Computed values

TlSr2NdCu2O7 in Pmm2 by r²SCAN shifted to the HSE06 gap => real part of the refractive index for E ∥ a at 589 nm 2.57, refractive index at 589 nm for light polarized along b 2.37, c-axis refractive index at 589 nm 2.56
RbKFeCl4 in P21 by r²SCAN+U+rVV10 => average Bader volume per Rb atom 28.3 Å^3, average Bader volume per K atom 20.9 Å^3, average Bader volume per Fe atom 13.2 Å^3, average Bader volume per Cl atom 35.3 Å^3
Li4TlSbO6 in C2/m by r²SCAN with spin–orbit coupling => valence-band spin-splitting energy 0.00 meV, spin-splitting coefficient αVB 0.00 eV Å, spin-orbit-induced spin splitting in the conduction band 0.00 meV, spin-splitting coefficient α for conduction electrons 0.00 eV Å
Ba2PdGa3Ge4 in P-4m2 by r²SCAN => interband part of Im ε(ω) at a photon energy of 3 eV 15, interband part of Im ε(ω) at a photon energy of 5 eV 7.9
Mg2Ir3Zn6 in C2/m by r²SCAN => formation enthalpy -0.28 eV/atom
Ag5BiO4 in P21/c by r²SCAN => average Bader volume per Ag atom 19.6 Å^3, average Bader volume per Bi atom 18.4 Å^3, average Bader volume per O atom 12.1 Å^3
Ti4InSn in C2/m by r²SCAN => C44 92.2 GPa, C55 73.2 GPa, C66 90.8 GPa, C15 -31.2 GPa, C25 -8.7 GPa, C35 39.2 GPa
NaFeP2O6F2 in P21/c by r²SCAN+U => C11 151 GPa, C12 28.8 GPa, C13 33.5 GPa, C22 58.8 GPa, C23 31.8 GPa, C33 172 GPa
Ni2Ru2Rh7 in P-1 by r²SCAN => magnetic moment at the Ni site 0.59 Bohr magnetons
Mg4PdGa3 in Pmm2 by r²SCAN => Pd 4d orbital occupancy per atom 9.5, Pd 4d-band center vs. EF (occupied states) -3.35 eV, Ga 4s orbital occupancy per atom 1.4, Ga 4s-band center vs. EF (occupied states) -6.36 eV, Ga 4p orbital occupancy per atom 2.9, Ga 4p-band center vs. EF (occupied states) -3.06 eV
KCu3F8 in C2/m by r²SCAN => highest spin moment in any atom-centred sphere 1.14 Bohr magnetons
Hf4CuSi3 in Pmm2 by r²SCAN => density of states at the Fermi level with spin-orbit coupling 0.48 per eV per atom, cohesion energy calculated with SO coupling 5.96 eV/atom